Computed values

With DFT-r2SCAN, we obtain for Pt5Rh5Nb2 (C2/m) a mean interband ε2 from 800 to 2500 nm of 70.

Calculations on U2CaBa3S9 (P-3m1) with DFT-HSE06 yield a calculated band gap of 2.1 eV.

With DFT-r2SCAN, we obtain for MoNbTa2B4 (Amm2) a reflectance (450 nm) of 45 %, a reflectance (550 nm) of 54 %, a reflectance (633 nm) of 57 % and a reflectance (650 nm) of 58 %.

With DFT-r2SCAN, we obtain for GaPt2SrGe (P4/nmm) a bulk modulus of 107 GPa.

With r²SCAN+rVV10, we obtain for C28H18N6 (P-1) a hole mass (along a) of 1.6 m_e, a hole mass (at 5° from [111]) of 2.6 m_e and a hole mass (at 11° from [01−1]) of 37 m_e.

With GW (G0W0@HSE06), we obtain for Ge5Te4Se (C2/m) a calculated band gap of 0.4 eV.

Calculations on Ni4Sb3As (P-6m2) with DFT-r2SCAN yield an electrons per atom (filled shells, As 4s) of 1.8, a band centre from the Fermi level (filled shells, As 4s) of -11.46 eV, an electrons per atom (filled shells, As 4p) of 3.7 and a band centre from the Fermi level (filled shells, As 4p) of -4.05 eV.

Calculations on Ag2TeS3 (Cc) with r²SCAN shifted to the HSE06 gap yield a refractive index at 589 nm (nearly perpendicular to the ab plane) of 2.96, a refractive index at 589 nm (at 3° from a) of 3.19 and a refractive index at 589 nm (along b) of 3.21.

With DFT-r2SCAN, we obtain for IrNb14Ti (Cmmm) a formation energy of -0.1 eV per atom.

Calculations on FeNi3Li3O8 (P-1) with r²SCAN+U yield a site moments (Fe) of 3.98 μB.

Calculations on CaAg2Ga (Pnma) with DFT-r2SCAN yield a permittivity at 633 nm (ε1) of -5.9 and a permittivity at 633 nm (ε2) of 20.

Calculations on Pd6MgP (R-3) with DFT-r2SCAN yield a mean Bader basin volume (Mg) of 5.9 Å³, a mean Bader basin volume (Pd) of 17.9 Å³ and a mean Bader basin volume (P) of 10.6 Å³.

Calculations on Sr2NiO3F (I4mm) with DFT-HSE06 yield a calculated gap of one spin of 2.51 eV.

Calculations on Pd2ZnIn (Fm-3m) with DFT-r2SCAN yield an interband ε2 (0.5 eV) of 12, an interband ε2 (0.75 eV) of 3.3, an interband ε2 (1 eV) of 1.7, an interband ε2 (1.25 eV) of 1.1, an interband ε2 (1.5 eV) of 0.93 and an interband ε2 (2 eV) of 2.5.

With r²SCAN+U, we obtain for PtFeO2 (R-3m) an electrons per atom (filled shells, Fe 3d) of 5.7, a band centre from the Fermi level (filled shells, Fe 3d) of -7.36 eV, an electrons per atom (filled shells, Pt 5d) of 8.6, a band centre from the Fermi level (filled shells, Pt 5d) of -2.73 eV, an electrons per atom (filled shells, O 2p) of 5.1 and a band centre from the Fermi level (filled shells, O 2p) of -5.50 eV.

Calculations on VCsF5 (C2/c) with r²SCAN+U yield an electron mass (along c) of 32 m_e.